Calculated properties

r2SCAN gives Y2AlSi2 in Immm a root mean square Fermi speed of 0.51 ×10⁶ m/s, a coupling weighted logarithmic mean phonon energy of 24 meV, a coupling weighted root mean square phonon energy of 28 meV, a lambda times mean square phonon energy of 300 meV², a phonon energy below which half of lambda lies of 23 meV and a highest phonon energy of 48 meV.

PBEsol+SOC predicts that La2IrAu3Ge4 in P4mm has a root mean square Fermi speed of 0.62 ×10⁶ m/s, a coupling weighted logarithmic mean phonon energy of 9.8 meV, a coupling weighted root mean square phonon energy of 13 meV, a lambda times mean square phonon energy of 79 meV², a phonon energy below which half of lambda lies of 8.9 meV and a highest phonon energy of 31 meV.

r2SCAN predicts that HoRh2B2C in I4/mmm has a root mean square Fermi speed of 0.56 ×10⁶ m/s, a coupling weighted logarithmic mean phonon energy of 21 meV, a coupling weighted root mean square phonon energy of 40 meV, a lambda times mean square phonon energy of 660 meV², a phonon energy below which half of lambda lies of 21 meV and a highest phonon energy of 160 meV.

PBEsol predicts that Zr2Ni3P3 in Pnma has a root mean square Fermi speed of 0.23 ×10⁶ m/s, a coupling weighted logarithmic mean phonon energy of 22 meV, a coupling weighted root mean square phonon energy of 27 meV, a lambda times mean square phonon energy of 250 meV², a phonon energy below which half of lambda lies of 20 meV and a highest phonon energy of 55 meV.

r2SCAN predicts that C14 Laves phase DyMg2 in P63/mmc has a root mean square Fermi speed of 0.35 ×10⁶ m/s, a coupling weighted logarithmic mean phonon energy of 10 meV, a coupling weighted root mean square phonon energy of 15 meV, a lambda times mean square phonon energy of 97 meV², a phonon energy below which half of lambda lies of 8.4 meV and a highest phonon energy of 41 meV.

r2SCAN gives Zr2AlC in R-3m a root mean square Fermi speed of 0.61 ×10⁶ m/s, a coupling weighted logarithmic mean phonon energy of 16 meV, a coupling weighted root mean square phonon energy of 28 meV, a lambda times mean square phonon energy of 300 meV², a phonon energy below which half of lambda lies of 16 meV and a highest phonon energy of 73 meV.

r2SCAN gives IrPdB in Fdd2 a root mean square Fermi speed of 0.36 ×10⁶ m/s, a coupling weighted logarithmic mean phonon energy of 14 meV, a coupling weighted root mean square phonon energy of 25 meV, a lambda times mean square phonon energy of 240 meV², a phonon energy below which half of lambda lies of 13 meV and a highest phonon energy of 89 meV.

r2SCAN predicts that MgAgZn4 in F-43m has a root mean square Fermi speed of 0.97 ×10⁶ m/s, a coupling weighted logarithmic mean phonon energy of 13 meV, a coupling weighted root mean square phonon energy of 17 meV, a lambda times mean square phonon energy of 110 meV², a phonon energy below which half of lambda lies of 12 meV and a highest phonon energy of 37 meV.

PBEsol+SOC predicts that La3Te2S in P-3m1 has a root mean square Fermi speed of 0.48 ×10⁶ m/s, a coupling weighted logarithmic mean phonon energy of 11 meV, a coupling weighted root mean square phonon energy of 14 meV, a lambda times mean square phonon energy of 68 meV², a phonon energy below which half of lambda lies of 11 meV and a highest phonon energy of 32 meV.

r2SCAN gives Pt7Cu in Fm-3m a root mean square Fermi speed of 0.50 ×10⁶ m/s, a coupling weighted logarithmic mean phonon energy of 11 meV, a coupling weighted root mean square phonon energy of 13 meV, a lambda times mean square phonon energy of 77 meV², a phonon energy below which half of lambda lies of 12 meV and a highest phonon energy of 26 meV.

r2SCAN predicts that Li2PdGa in F-43m has a root mean square Fermi speed of 0.94 ×10⁶ m/s, a coupling weighted logarithmic mean phonon energy of 14 meV, a coupling weighted root mean square phonon energy of 22 meV, a lambda times mean square phonon energy of 220 meV², a phonon energy below which half of lambda lies of 13 meV and a highest phonon energy of 54 meV.

PBEsol+SOC gives Ca2Pt3Si in R-3m a root mean square Fermi speed of 0.51 ×10⁶ m/s, a coupling weighted logarithmic mean phonon energy of 15 meV, a coupling weighted root mean square phonon energy of 20 meV, a lambda times mean square phonon energy of 170 meV², a phonon energy below which half of lambda lies of 16 meV and a highest phonon energy of 41 meV.

r2SCAN predicts that CuAl2-type Ta2Ni in I4/mcm has a root mean square Fermi speed of 0.34 ×10⁶ m/s, a states of both spins at Fermi level of 0.83 per eV per atom, an electron phonon coupling lambda of 0.55, a transport electron phonon coupling of 0.55, a phonon energy below which half of the transport coupling lies of 14 meV and a phonon energy below which half of the resistivity at 77 K lies of 13 meV.

r2SCAN predicts that NbAs in P-6m2 has a root mean square Fermi speed of 0.38 ×10⁶ m/s, a states of both spins at Fermi level of 0.18 per eV per atom, an electron phonon coupling lambda of 0.08, a transport electron phonon coupling of 0.10, a phonon energy below which half of the transport coupling lies of 26 meV and a phonon energy below which half of the resistivity at 77 K lies of 18 meV.

r2SCAN gives Nb2InC MAX phase in P63/mmc a root mean square Fermi speed of 0.50 ×10⁶ m/s, a coupling weighted logarithmic mean phonon energy of 24 meV, a coupling weighted root mean square phonon energy of 33 meV, a lambda times mean square phonon energy of 430 meV², a phonon energy below which half of lambda lies of 22 meV and a highest phonon energy of 77 meV.

r2SCAN gives rock-salt LaS in Fm-3m a root mean square Fermi speed of 0.74 ×10⁶ m/s, a coupling weighted logarithmic mean phonon energy of 14 meV, a coupling weighted root mean square phonon energy of 18 meV, a lambda times mean square phonon energy of 130 meV², a phonon energy below which half of lambda lies of 12 meV and a highest phonon energy of 32 meV.

r2SCAN predicts that ZrCu2Zn3 in P6/mmm has a root mean square Fermi speed of 0.62 ×10⁶ m/s, a coupling weighted logarithmic mean phonon energy of 10 meV, a coupling weighted root mean square phonon energy of 13 meV, a lambda times mean square phonon energy of 86 meV², a phonon energy below which half of lambda lies of 9.4 meV and a highest phonon energy of 42 meV.

r2SCAN gives Ti2Nb3Ru in P63/mmc a root mean square Fermi speed of 0.35 ×10⁶ m/s, a coupling weighted logarithmic mean phonon energy of 18 meV, a coupling weighted root mean square phonon energy of 20 meV, a lambda times mean square phonon energy of 150 meV², a phonon energy below which half of lambda lies of 18 meV and a highest phonon energy of 41 meV.

r2SCAN predicts that HfNi4As2 in P4_2/mnm has a root mean square Fermi speed of 0.26 ×10⁶ m/s, a coupling weighted logarithmic mean phonon energy of 15 meV, a coupling weighted root mean square phonon energy of 18 meV, a lambda times mean square phonon energy of 150 meV², a phonon energy below which half of lambda lies of 15 meV and a highest phonon energy of 40 meV.

PBEsol+SOC gives Li2AgPb in F-43m a root mean square Fermi speed of 0.91 ×10⁶ m/s, a coupling weighted logarithmic mean phonon energy of 8.2 meV, a coupling weighted root mean square phonon energy of 17 meV, a lambda times mean square phonon energy of 140 meV², a phonon energy below which half of lambda lies of 5.9 meV and a highest phonon energy of 41 meV.

r2SCAN predicts that LiRhIn2 in Fm-3m has a root mean square Fermi speed of 0.97 ×10⁶ m/s, a coupling weighted logarithmic mean phonon energy of 12 meV, a coupling weighted root mean square phonon energy of 16 meV, a lambda times mean square phonon energy of 96 meV², a phonon energy below which half of lambda lies of 11 meV and a highest phonon energy of 43 meV.

r2SCAN predicts that Mo2RhPt in Pmm2 has a root mean square Fermi speed of 0.62 ×10⁶ m/s, a coupling weighted logarithmic mean phonon energy of 21 meV, a coupling weighted root mean square phonon energy of 22 meV, a lambda times mean square phonon energy of 180 meV², a phonon energy below which half of lambda lies of 22 meV and a highest phonon energy of 33 meV.

r2SCAN predicts that Ta5Ge3 in I4/mcm has a root mean square Fermi speed of 0.52 ×10⁶ m/s, a coupling weighted logarithmic mean phonon energy of 15 meV, a coupling weighted root mean square phonon energy of 17 meV, a lambda times mean square phonon energy of 130 meV², a phonon energy below which half of lambda lies of 14 meV and a highest phonon energy of 37 meV.

r2SCAN gives NiIr8 in I4/mmm a root mean square Fermi speed of 0.44 ×10⁶ m/s, a coupling weighted logarithmic mean phonon energy of 17 meV, a coupling weighted root mean square phonon energy of 18 meV, a lambda times mean square phonon energy of 150 meV², a phonon energy below which half of lambda lies of 17 meV and a highest phonon energy of 26 meV.

r2SCAN gives L21 YAg2In a root mean square Fermi speed of 0.74 ×10⁶ m/s, a coupling weighted logarithmic mean phonon energy of 7.8 meV, a coupling weighted root mean square phonon energy of 11 meV, a lambda times mean square phonon energy of 46 meV², a phonon energy below which half of lambda lies of 7.3 meV and a highest phonon energy of 21 meV.

r2SCAN predicts that β-LiSn has a root mean square Fermi speed of 0.91 ×10⁶ m/s, a coupling weighted logarithmic mean phonon energy of 11 meV, a coupling weighted root mean square phonon energy of 16 meV, a lambda times mean square phonon energy of 120 meV², a phonon energy below which half of lambda lies of 9.4 meV and a highest phonon energy of 36 meV.

r2SCAN gives LaAu3In4 in P4/mmm a root mean square Fermi speed of 0.79 ×10⁶ m/s, a coupling weighted logarithmic mean phonon energy of 6.8 meV, a coupling weighted root mean square phonon energy of 9.1 meV, a lambda times mean square phonon energy of 47 meV², a phonon energy below which half of lambda lies of 7.0 meV and a highest phonon energy of 22 meV.

r2SCAN gives TbPdSn in Pnma a root mean square Fermi speed of 0.52 ×10⁶ m/s, a coupling weighted logarithmic mean phonon energy of 9.5 meV, a coupling weighted root mean square phonon energy of 11 meV, a lambda times mean square phonon energy of 56 meV², a phonon energy below which half of lambda lies of 9.4 meV and a highest phonon energy of 24 meV.

r2SCAN gives Sc6Te2S in C2/m a root mean square Fermi speed of 0.25 ×10⁶ m/s, a coupling weighted logarithmic mean phonon energy of 17 meV, a coupling weighted root mean square phonon energy of 20 meV, a lambda times mean square phonon energy of 160 meV², a phonon energy below which half of lambda lies of 18 meV and a highest phonon energy of 47 meV.

r2SCAN gives ErNiGa4 in Cmcm a root mean square Fermi speed of 0.70 ×10⁶ m/s, a coupling weighted logarithmic mean phonon energy of 13 meV, a coupling weighted root mean square phonon energy of 15 meV, a lambda times mean square phonon energy of 110 meV², a phonon energy below which half of lambda lies of 13 meV and a highest phonon energy of 35 meV.

r2SCAN gives ScIr3B in Pm-3m a root mean square Fermi speed of 0.46 ×10⁶ m/s, a coupling weighted logarithmic mean phonon energy of 13 meV, a coupling weighted root mean square phonon energy of 19 meV, a lambda times mean square phonon energy of 140 meV², a phonon energy below which half of lambda lies of 12 meV and a highest phonon energy of 96 meV.

r2SCAN gives TbNiGe2 in Cmcm a root mean square Fermi speed of 0.60 ×10⁶ m/s, a coupling weighted logarithmic mean phonon energy of 14 meV, a coupling weighted root mean square phonon energy of 17 meV, a lambda times mean square phonon energy of 130 meV², a phonon energy below which half of lambda lies of 13 meV and a highest phonon energy of 36 meV.